At the Boltzmann equation in r2SCAN+rVV10 level, Al4GeSe3S (P1) (temperature: 300) shows a mean lattice thermal conductivity at 300 K by the Boltzmann equation in r2SCAN of 14.51 W/(m K), a lattice thermal conductivity in r2SCAN with dispersion forces at 300 K in the worst direction of 12.9 W/(m K), a ratio of the best direction's lattice thermal conductivity to the worst's at 300 K by the Boltzmann equation in r2SCAN of 1.22, a mean width of the phonons, as a share of their frequency, at 300 K by the Boltzmann equation in r2SCAN of 0.55 % and a share of the lattice thermal conductivity that is tunnelling between modes at 300 K by the Boltzmann equation in r2SCAN of 0.43 %.
According to Boltzmann equation in r2SCAN+rVV10, monoclinic Be$_{2}$MgS$_{3}$ (#9) (temperature: 300) has a mean lattice thermal conductivity at 300 K by the Boltzmann equation in r2SCAN of 23.15 W/(m K), a lattice thermal conductivity in r2SCAN with dispersion forces at 300 K in the worst direction of 22.2 W/(m K), a ratio of the best direction's lattice thermal conductivity to the worst's at 300 K by the Boltzmann equation in r2SCAN of 1.10, a mean width of the phonons, as a share of their frequency, at 300 K by the Boltzmann equation in r2SCAN of 0.62 % and a share of the lattice thermal conductivity that is tunnelling between modes at 300 K by the Boltzmann equation in r2SCAN of 1.27 %.
According to Boltzmann equation in r2SCAN+rVV10, K4GeTe4 (P-43n) (temperature: 300) has a mean lattice thermal conductivity at 300 K by the Boltzmann equation in r2SCAN of 0.53 W/(m K), a lattice thermal conductivity in its worst direction at 300 K by the Boltzmann equation in r2SCAN of 0.53 W/(m K), a ratio of the best direction's lattice thermal conductivity to the worst's at 300 K by the Boltzmann equation in r2SCAN of 1.00, a mean width of the phonons, as a share of their frequency, in r2SCAN with dispersion forces at 300 K of 4.7 % and a share of the lattice thermal conductivity that is tunnelling between modes in r2SCAN with dispersion forces at 300 K of 33 %.
According to Boltzmann equation in r2SCAN, rhombohedral Mn$_{3}$Mg$_{2}$O$_{8}$ (#166) (temperature: 300) (remark: without scattering by spins) has a mean lattice thermal conductivity at 300 K by the Boltzmann equation in r2SCAN of 22.50 W/(m K), a lattice thermal conductivity in r2SCAN at 300 K in the worst direction of 15.9 W/(m K) and a ratio of the best direction's lattice thermal conductivity to the worst's at 300 K by the Boltzmann equation in r2SCAN of 1.62.
According to Boltzmann equation in r2SCAN, monoclinic InMg$_{2}$LiSb$_{4}$ (#7) (temperature: 300) has a mean lattice thermal conductivity at 300 K by the Boltzmann equation in r2SCAN of 1.72 W/(m K), a lattice thermal conductivity in its worst direction at 300 K by the Boltzmann equation in r2SCAN of 1.31 W/(m K), a ratio of the best direction's lattice thermal conductivity to the worst's at 300 K by the Boltzmann equation in r2SCAN of 1.76, a mean width of the phonons, as a share of their frequency, at 300 K by the Boltzmann equation in r2SCAN of 3.05 % and a share of the lattice thermal conductivity that is tunnelling between modes at 300 K by the Boltzmann equation in r2SCAN of 5.02 %.
According to Boltzmann equation in r2SCAN+rVV10, hexagonal MgTe (#194) (temperature: 300) has a mean lattice thermal conductivity at 300 K by the Boltzmann equation in r2SCAN of 2.31 W/(m K), a lattice thermal conductivity in its worst direction at 300 K by the Boltzmann equation in r2SCAN of 2.17 W/(m K), a ratio of the best direction's lattice thermal conductivity to the worst's at 300 K by the Boltzmann equation in r2SCAN of 1.19, a mean width of the phonons, as a share of their frequency, at 300 K by the Boltzmann equation in r2SCAN of 5.41 % and a share of the lattice thermal conductivity that is tunnelling between modes at 300 K by the Boltzmann equation in r2SCAN of 8.41 %.
According to Boltzmann equation in r2SCAN+rVV10, trigonal Be$_{4}$GeTe$_{5}$ (#156) (temperature: 300) has a mean lattice thermal conductivity at 300 K by the Boltzmann equation in r2SCAN of 12.91 W/(m K), a lattice thermal conductivity in r2SCAN with dispersion forces at 300 K in the worst direction of 3.27 W/(m K), a ratio of the lattice thermal conductivity in r2SCAN with dispersion forces at 300 K in the best direction to that in the worst of 5.4, a mean width of the phonons, as a share of their frequency, in r2SCAN with dispersion forces at 300 K of 0.5 % and a share of the lattice thermal conductivity that is tunnelling between modes at 300 K by the Boltzmann equation in r2SCAN of 0.48 %.
At the Boltzmann equation in r2SCAN+rVV10 level, rhombohedral AlMgAsSe (#160) (temperature: 300) shows a mean lattice thermal conductivity at 300 K by the Boltzmann equation in r2SCAN of 27.35 W/(m K), a lattice thermal conductivity in r2SCAN with dispersion forces at 300 K in the worst direction of 20.7 W/(m K), a ratio of the best direction's lattice thermal conductivity to the worst's at 300 K by the Boltzmann equation in r2SCAN of 1.48, a mean width of the phonons, as a share of their frequency, at 300 K by the Boltzmann equation in r2SCAN of 0.49 % and a share of the lattice thermal conductivity that is tunnelling between modes at 300 K by the Boltzmann equation in r2SCAN of 0.26 %.
At the Boltzmann equation in r2SCAN level, Mg8Cd2SeS9 (P3m1) (temperature: 300) shows a mean lattice thermal conductivity at 300 K by the Boltzmann equation in r2SCAN of 11.04 W/(m K), a lattice thermal conductivity in r2SCAN at 300 K in the worst direction of 2.89 W/(m K), a ratio of the lattice thermal conductivity in r2SCAN at 300 K in the best direction to that in the worst of 5.2, a mean width of the phonons, as a share of their frequency, in r2SCAN at 300 K of 1.0 % and a share of the lattice thermal conductivity that is tunnelling between modes at 300 K by the Boltzmann equation in r2SCAN of 2.00 %.
At the Boltzmann equation in r2SCAN level, RuTe2 (Pa-3) (temperature: 300, grain: 50) shows a mean lattice thermal conductivity at 300 K by the Boltzmann equation in r2SCAN of 17.00 W/(m K), a lattice thermal conductivity in its worst direction at 300 K by the Boltzmann equation in r2SCAN of 17.00 W/(m K), a ratio of the best direction's lattice thermal conductivity to the worst's at 300 K by the Boltzmann equation in r2SCAN of 1.00, a mean width of the phonons, as a share of their frequency, at 300 K by the Boltzmann equation in r2SCAN of 0.21 %, a share of the lattice thermal conductivity that is tunnelling between modes at 300 K by the Boltzmann equation in r2SCAN of 2.01 % and a mean lattice thermal conductivity in r2SCAN at 300 K in grains of 50 nm of 7.6 W/(m K).
According to Boltzmann equation in r2SCAN+rVV10, tetragonal ordered BiOI$_{0.5}$Cl$_{0.5}$ (#129) (temperature: 300) has a mean lattice thermal conductivity at 300 K by the Boltzmann equation in r2SCAN of 2.69 W/(m K), a lattice thermal conductivity in its worst direction at 300 K by the Boltzmann equation in r2SCAN of 0.59 W/(m K), a ratio of the lattice thermal conductivity in r2SCAN with dispersion forces at 300 K in the best direction to that in the worst of 6.4, a mean width of the phonons, as a share of their frequency, in r2SCAN with dispersion forces at 300 K of 3.7 % and a share of the lattice thermal conductivity that is tunnelling between modes at 300 K by the Boltzmann equation in r2SCAN of 6.00 %.
According to Boltzmann equation in r2SCAN+rVV10, tetragonal Ga$_{2}$Te$_{5}$ (#126) (temperature: 300) has a mean lattice thermal conductivity at 300 K by the Boltzmann equation in r2SCAN of 1.36 W/(m K), a lattice thermal conductivity in its worst direction at 300 K by the Boltzmann equation in r2SCAN of 1.10 W/(m K), a ratio of the best direction's lattice thermal conductivity to the worst's at 300 K by the Boltzmann equation in r2SCAN of 1.71, a mean width of the phonons, as a share of their frequency, at 300 K by the Boltzmann equation in r2SCAN of 1.72 % and a share of the lattice thermal conductivity that is tunnelling between modes at 300 K by the Boltzmann equation in r2SCAN of 8.29 %.
According to Boltzmann equation in r2SCAN, ThRhSb (F-43m) (temperature: 300) has a mean lattice thermal conductivity at 300 K by the Boltzmann equation in r2SCAN of 3.80 W/(m K), a lattice thermal conductivity in its worst direction at 300 K by the Boltzmann equation in r2SCAN of 3.80 W/(m K), a ratio of the best direction's lattice thermal conductivity to the worst's at 300 K by the Boltzmann equation in r2SCAN of 1.00, a mean width of the phonons, as a share of their frequency, at 300 K by the Boltzmann equation in r2SCAN of 1.54 % and a share of the lattice thermal conductivity that is tunnelling between modes at 300 K by the Boltzmann equation in r2SCAN of 2.55 %.
At the Boltzmann equation in r2SCAN level, monoclinic MgCu$_{7}$Ge$_{8}$O$_{24}$ (#10) (temperature: 300) (remark: without scattering by spins) shows a mean lattice thermal conductivity at 300 K by the Boltzmann equation in r2SCAN of 6.93 W/(m K).
According to Boltzmann equation in r2SCAN, rhombohedral ordered Sn$_{0.5}$Ge$_{0.5}$Te (#160) (temperature: 300) has a mean lattice thermal conductivity at 300 K by the Boltzmann equation in r2SCAN of 1.49 W/(m K), a lattice thermal conductivity in its worst direction at 300 K by the Boltzmann equation in r2SCAN of 0.91 W/(m K), a ratio of the best direction's lattice thermal conductivity to the worst's at 300 K by the Boltzmann equation in r2SCAN of 1.97, a mean width of the phonons, as a share of their frequency, at 300 K by the Boltzmann equation in r2SCAN of 3.11 % and a share of the lattice thermal conductivity that is tunnelling between modes at 300 K by the Boltzmann equation in r2SCAN of 9.15 %.
At the Boltzmann equation in r2SCAN+D4 level, TmOBr (R-3m) (temperature: 300) shows a mean lattice thermal conductivity at 300 K by the Boltzmann equation in r2SCAN of 11.68 W/(m K), a mean width of the phonons, as a share of their frequency, in r2SCAN with dispersion forces at 300 K of 1.0 % and a share of the lattice thermal conductivity that is tunnelling between modes at 300 K by the Boltzmann equation in r2SCAN of 1.00 %.